Computed values

formula  symmetry  functional  DOS at EF [per eV per atom]
strontium palladium silicide Sr4Pd4Si3  C2/c  r2SCAN meta-GGA  0.40